{"formula": "α-quartz SiO2(10-10) with 7.6 vicinal silanols per nm²", "case": "etch step (*O)3Si(OH) + HF(g) → (*O)3SiF + H2O(g) (HF replacing OH, with a neighbouring group of the surface as the proton's relay), 1.31 nm² cell", "xc": "rev-vdW-DF2//r2SCAN+rVV10", "remark": "not checked against measurements", "adsorption energy E_ads before reaction (negative = exothermic) [eV]": -0.63, "reaction energy from separated reactants to separated products [eV]": 0.05, "ΔE (separated reactants → adsorbed products) [eV]": -0.28, "E_des of the gaseous product [eV]": 0.33}